Computed values

Crystal & Symmetry & Functional & Formation energy per atom [eV per atom] \\
\hline
orthorhombic FePtNiSi3 & Pmm2 & PET-OMat-S (machine-learned potential) & -0.3 \\
trigonal SnZrMoSe6 & P3m1 & rVV10 & -0.6 \\